{"formula": "amorphous WO3 with an OH density of 4.1 nm⁻², as a model of native W oxide", "case": "reaction C6H11O* + H2O → C6H12O + OH* at a full inhibitor layer of 3-hexyne (bound by hexyne + H* → C6H11*; 2.7 per nm²), A = 1.46 nm² per cell", "xc": "r2SCAN+rVV10", "remark": "one patch of a glass that a learned potential made", "dTS(H–O) of the bond formed in the reaction [Å]": 1.37, "dTS(O–W) of the bond formed in the reaction [Å]": 2.12, "dTS(O–H) of the bond cleaved in the reaction [Å]": 1.05, "dTS(O–W) of the bond cleaved in the reaction [Å]": 2.37, "lower bound on ν_imag of the transition state [1/cm]": 94, "ΔZPE‡ relative to the separated reactants [eV]": 0.04}
{"formula": "β-Si3N4(0001) with 6.0 OH and 6.0 NH per nm², carrying the product of O-H* + Mo(C6H6)2 → O-Mo(C6H6)(C6H6·H)*", "case": "reaction Mo(C6H6)(C6H6·H)* + H2 → MoH(C6H6)(C6H6·H)* + H* (with that H on an atom that held the fragment), A = 1.50 nm² per cell", "xc": "r2SCAN+rVV10", "remark": "the slab has a lower form", "dTS(H–O) of the bond formed in the reaction [Å]": 2.01, "dTS(Mo–H) of the bond formed in the reaction [Å]": 2.48, "transition-state distance of the cleaved H-H bond [Å]": 0.76, "lower bound on ν_imag of the transition state [1/cm]": 319}